We ran r2SCAN on orthorhombic LuCoC<sub>2</sub> (space group Amm2) and found that its formation energy is -0.4 eV/atom. When hexagonal Ca<sub>3</sub>SnO (space group P6<sub>3</sub>/mmc) is calculated with HSE06, the formation energy is -1.6 eV/atom. When orthorhombic K<sub>2</sub>AuBi (space group Cmcm) is calculated with r2SCAN, the formation energy is -0.5 eV/atom. We ran HSE06 on rhombohedral Ta<sub>7</sub>O<sub>13</sub>N<sub>3</sub> (space group R3m) and found that its formation energy is -2.4 eV/atom. When orthorhombic ZnBeO<sub>2</sub> (space group Pna2<sub>1</sub>) is calculated with r2SCAN, the formation energy is -2.3 eV/atom. When rhombohedral Li<sub>2</sub>HfCl<sub>6</sub> (space group R-3) is calculated with HSE06+D3, the formation energy is -2.1 eV/atom. We ran HSE06 on tetragonal K<sub>2</sub>MgSnO<sub>4</sub> (space group I-4) and found that its formation energy is -1.9 eV/atom. When monoclinic Sr<sub>2</sub>Ni<sub>2</sub>GeP (space group P2<sub>1</sub>) is calculated with r2SCAN, the formation energy is -0.7 eV/atom. We ran r2SCAN+rVV10 on rhombohedral Co<sub>2</sub>RuO<sub>6</sub> (space group R-3) and found that its formation energy is -1.1 eV/atom. When monoclinic SrCaAgIO<sub>6</sub> (space group Pc) is calculated with HSE06, the formation energy is -1.5 eV/atom. We ran r2SCAN on orthorhombic IrTa<sub>8</sub>Si<sub>16</sub>N<sub>32</sub> (space group Amm2) and found that its formation energy is -1.1 eV/atom. We ran r2SCAN on monoclinic Ba<sub>2</sub>ZrTiS<sub>6</sub> (space group Pc) and found that its formation energy is -2.0 eV/atom. When rhombohedral BaSc<sub>3</sub>S<sub>4</sub> (space group R-3m) is calculated with r2SCAN, the formation energy is -2.1 eV/atom. When hexagonal Ni<sub>3</sub>In<sub>2</sub>Sb (space group P6/mmm) is calculated with r2SCAN, the formation energy is -0.2 eV/atom. We ran r2SCAN on trigonal Ta<sub>3</sub>Au<sub>2</sub>C<sub>2</sub> (space group P-3m1) and found that its formation energy is -0.5 eV/atom. We ran r2SCAN+rVV10 on monoclinic Sc<sub>3</sub>MoN<sub>4</sub> (space group P2/c) and found that its formation energy is -1.9 eV/atom. When trigonal SnTaS<sub>4</sub> (space group P3m1) is calculated with r2SCAN, the formation energy is -0.8 eV/atom. When tetragonal CaAu<sub>2</sub>F<sub>12</sub> (space group P-4m2) is calculated with r2SCAN+rVV10, the formation energy is -1.7 eV/atom. When orthorhombic CdAl<sub>2</sub>SiP<sub>4</sub> (space group Cmc2<sub>1</sub>) is calculated with r2SCAN, the formation energy is -0.5 eV/atom. We ran r2SCAN on tetragonal ZrNbSi<sub>2</sub>SbSe (space group P4/nmm) and found that its formation energy is -0.8 eV/atom. We ran LDA on tetragonal CoNb<sub>4</sub>Te<sub>4</sub> (space group I4/m) and found that its formation energy is -0.3 eV/atom. We ran r2SCAN+rVV10 on In2PbP2 (space group P63/mmc) and found that its formation energy is -0.2 eV/atom. When hexagonal LaRu<sub>3</sub>B<sub>2</sub> (space group P6/mmm) is calculated with r2SCAN, the formation energy is -0.4 eV/atom. When tetragonal Li<sub>3</sub>In<sub>2</sub>AlTe<sub>6</sub> (space group I-42d) is calculated with r2SCAN+rVV10, the formation energy is -0.8 eV/atom.